PBEsol on HSE06 geometries run on wurtzite aluminum nitride (P6₃mc), defect pair of Ge at the Al position and Ge at the Al position, charge -1, spin 1/2, about Cs symmetry, nucleus: Ge with 4 N at 1.88 to 2.01 Å, part of the defect and with the most spin (remark: this charge is never the stable one; the isotropic part lacks core polarization) finished: isotropic ⁷³Ge hyperfine coupling a = -591 MHz, axial ⁷³Ge hyperfine coupling b (A∥ = a + 2b) = -6.28 MHz
r2SCAN on HSE06 geometries run on zinc-blende SiGe (F-43m), interstitial Co, an ordered alloy, charge +1, spin 1, about Td symmetry, nucleus: Ge with 4 Si at 2.40 to 2.44 Å and 1 Co at 2.81 Å, 2.81 Å from the atom with the most spin, mean of 6 alike (remark: the isotropic part lacks core polarization) finished: isotropic ⁷³Ge hyperfine coupling a = -4.37 MHz, axial ⁷³Ge hyperfine coupling b (A∥ = a + 2b) = 0.32 MHz